DFT results

| Crystal | Symmetry | Case | Functional | Remark | Result |
|---|---|---|---|---|---|
| bare C54-TiSi2(001) | - | surface Ti atom (bonded to H and 7 Si, and to Si of the adsorbate; level with the adsorbate-free surface's top heavy atom) beside reacted Si2H6 (split into 2 × SiH3 (on Si and Ti)), coverage 0.64 per nm² | r2SCAN on r2SCAN+rVV10 geometries | the thin slab distorts; the surface is metastable, as it has a lower form; other products may be lower | Bader charge of Ti (ground state) 1.29 e; Bader charge of Ti (with the core hole, counting its charge) 0.88 e |
| anatase TiO2 | I41/amd | N on O's site next to interstitial H, charge 0 | r²SCAN | - | Bader charge of Ti (mean over 2 atoms 2.1 Å from the defect's centre) 2.29 e; Bader charge of Ti (one atom 2.2 Å from the defect's centre) 2.30 e; Bader charge of O (mean over 2 atoms 2.4 Å from the defect's centre) -1.17 e; Bader charge of O (mean over 3 atoms 2.7 Å from the defect's centre) -1.17 e; Bader charge of O (one atom 2.9 Å from the defect's centre) -1.18 e; Bader charge of O (mean over 2 atoms 3.1 Å from the defect's centre) -1.16 e |
| TiN(100) (clean surface) | - | surface Ti atom (bonded to 5 N, and to C of the adsorbate; level with the adsorbate-free surface's top heavy atom) beside intact adsorbed 1,3-dimethylimidazol-2-ylidene, adsorbed at an areal density of 0.86/nm² | r2SCAN on r2SCAN+rVV10 geometries | - | Bader charge of Ti (ground state) 1.87 e |